Computed values

According to HSE06 ΔSCF on r²SCAN geometries, a hydroxyl's O at interstitial H (charge +1) in InGaZnO4 (amorphous) (remark: a learned potential made the glass; without the cell's charged background, about 0.2 eV higher per unit of positive charge; some sites aren't minima in HSE06; some sites include a lasting rearrangement of the glass) has a mean O 1s core-level binding-energy shift over 61 sites (relative to the O mean in the defect-free film) of 1.45 eV, an O 1s chemical shift with respect to the average O 1s binding energy in the defect-free film, lowest of 61 sites of 0.58 eV, an O 1s core-level shift (CLS) from the mean O 1s BE of the defect-free film, maximum across 61 sites of 2.41 eV, a ΔBE(O 1s) vs. the defect-free film's O mean, avg. of the 4 sites bonded to 1 Ga + 1 Zn of 1.45 eV, a ΔBE(O 1s) vs. the defect-free film's O mean, avg. of the 7 sites bonded to 1 Ga + 2 Zn of 1.52 eV and a ΔBE(O 1s) vs. the defect-free film's O mean, avg. of the 6 sites bonded to 2 In + 1 Ga of 1.75 eV.